Simulation summary

Q: What does LDA give for Ga3Al3PSb5 (P3m1)?
A: The mean atomic volume is 26.8 A^3/atom.

Task: estimate the r²SCAN result for cubic K<sub>2</sub>RbBiF<sub>6</sub> (Fm-3m).
Answer: density ρ 3.535 g/cm³, mean nearest-neighbour distance 2.520 angstrom, unit cell dimension a 9.706 angstrom and average distance from the F site to its 2 nearest neighbors 2.426 angstrom